{"formula": "orthorhombic ordered MgNi2As0.5P1.5", "sg": "Amm2", "case": "+1.8% shear strain between [100] and [001]", "xc": "r2SCAN meta-GGA", "wavenumber of the lowest-lying optical phonon at the Brillouin zone centre (negative if imaginary) [cm-1]": 79.75}